A C atom (in C10H25HfN2O; bonded to 3 H and N; C-N 1.45 Å) of the adsorbed product of the step O-Hf(NEtMe)3* + tBuOH → O-Hf(NEtMe)2(OtBu)* + HNEtMe (earlier: Hf(NEtMe)4 binds at O-H and loses NEtMe as HNEtMe) on (101)-oriented α-cristobalite SiO2 with a single-silanol surface concentration of 4.9 × 10¹⁴ cm⁻² (coverage 0.61 per nm²) was studied in HSE06 ΔSCF on r2SCAN+rVV10 geometries (remark: not checked against measurements; the product may have lower forms), where its carbon 1s core-level shift (CLS) from the C site with 3 H and one N as nearest neighbours in an isolated Hf(NEtMe)4 molecule equals 0.19 eV.